Simulation summary

r2SCAN meta-GGA predicts that the (110) surface of ThNiSi (space group I4_1md, #109) (thickness t = 10.0 Å) has a workfunction of 3.49 eV.
r²SCAN+D3(BJ)-ATM gives the (110) surface of YRhPdZn (space group F-43m) (4.5 Å film) a workfunction of 3.34 eV.
HSE03 gives the (100) surface of RuCo2CuAl4 (space group I4/mmm, #139) (thickness t = 5.9 Å) (remark: doubtful) a workfunction of 4.92 eV.
r2SCAN meta-GGA gives a (110)-oriented slab of TbPd2Sn (~10 Å thick) (remark: doubtful: the cell isn't fully relaxed) a workfunction of 3.20 eV.
DFT (PBEsol) gives the (001) surface of Ba2VO4 (space group I4/mmm, #139) (thickness t = 13.3 Å) a workfunction of 1.18 eV.
HISS+SOC predicts that the (001) surface of Rh2B (space group Pnnm, #58) (thickness t = 9.4 Å) has a workfunction of 5.01 eV.
r²SCAN+D3(BJ) gives the (110) surface of TiNbPdZn (space group P4mm, #99) (thickness t = 5.9 Å) a workfunction of 4.04 eV.
DFT (PBEsol) predicts that the (100) surface of Y5PtSe4 (space group I4/mmm, #139) (thickness t = 6.0 Å) has a workfunction of 3.10 eV.
BEEF-vdW predicts that the (001) surface of Pt4Cu5Al (space group P-1, #2) (thickness t = 11.5 Å) has a workfunction of 5.21 eV.
AM05 gives the (11-20) surface of Ti2In2N (space group R-3m) (6.2 Å film) a workfunction of 3.24 eV.
DFT (PBEsol) gives the (001) surface of LaYGe3 (space group Cmcm, #63) (thickness t = 4.0 Å) a workfunction of 3.84 eV.
r2SCAN meta-GGA gives the (100) surface of YAuCuSi2 (space group I-4m2) (6.1 Å film) a workfunction of 4.34 eV.
r2SCAN meta-GGA gives a (100)-oriented slab of Pt2Ag5 (approximately 9 Å thick, {310} in cubic notation, with lithium replacing the outermost silver) a workfunction of 4.47 eV.
DFT (PBEsol) predicts that a (110)-oriented slab of EuIn4 (roughly 9 Å in thickness, outermost In sites occupied by Tl) has a workfunction of 3.56 eV.
HSE06 hybrid DFT gives the (100) surface of Co3PtPd2 (space group C2/m) (16.4 Å film) a workfunction of 4.42 eV.
r²SCAN+SOC gives the (001) surface of Pt3Sn4 (space group C2/m, #12) (thickness t = 5.4 Å) a workfunction of 4.56 eV.
DFT (PBEsol) predicts that the (10-10) surface of CaY2Cu6 (space group P6/mmm) (12.5 Å film) has a workfunction of 3.81 eV.
SCAN gives the (001) surface of RhGa4 (space group P-421c) (6.5 Å film) a workfunction of 4.53 eV.
r2SCAN meta-GGA predicts that a (10-10)-oriented slab of BaCu2Al (ca. 7 Å thick, in the ordered crystal's own setting) has a workfunction of 2.95 eV.
DFT (PBEsol) gives a (10-10) film of Y3RhGa3Sn2 (about 12 Å thick (on the ordered crystal's own axes), with Ge for the outermost Sn) a workfunction of 3.21 eV.
DFT (PBEsol) predicts that a (001) film of TiTa2W8 (about 14 Å thick (on the ordered crystal's own axes), with Nb for the outermost W) has a workfunction of 3.83 eV.
DFT-LDA gives the (110) surface of CuZnAs (space group F-43m, #216) (thickness t = 8.1 Å) a workfunction of 4.76 eV.
optB86b-vdW predicts that the (110) surface of Mg3IrAu2 (space group P4/mmm, #123) (thickness t = 11.0 Å) has a workfunction of 4.39 eV.
DFT (PBEsol) predicts that the (11-20) surface of HfWSi2C4 (space group P3m1, #156) (thickness t = 8.0 Å) has a workfunction of 4.02 eV.
r²SCAN+SOC predicts that the (010) surface of Y2Hf2N3 (space group C2/m, #12) (thickness t = 8.4 Å) has a workfunction of 3.00 eV.
r²SCAN+SOC gives the (11-20) surface of NbPtCu (space group P-6m2, #187) (thickness t = 6.5 Å) a workfunction of 4.80 eV.
r2SCAN meta-GGA gives the (001) surface of Ta3Zn2N (space group P4_132, #213) (thickness t = 6.9 Å) a workfunction of 4.02 eV.
DFT (PBEsol) gives the (110) surface of ZrRh5In4 (space group P4/mmm, #123) (thickness t = 6.9 Å) a workfunction of 4.67 eV.
SG4 predicts that the (11-20) surface of HfNbCSn (space group P-3m1, #164) (thickness t = 6.5 Å) has a workfunction of 3.62 eV.
DFT (PBEsol) predicts that the (100) surface of Sc3NiC4 (space group Immm, #71) (thickness t = 8.5 Å) has a workfunction of 3.88 eV.
DFT (PBEsol) predicts that the (010) surface of BaAg5Zn2 (space group Immm, #71) (thickness t = 3.8 Å) (remark: doubtful) has a workfunction of 3.97 eV.
DFT (PBEsol) predicts that the (110) surface of Ti2InGa (space group P4/mmm) (6.1 Å film) has a workfunction of 4.17 eV.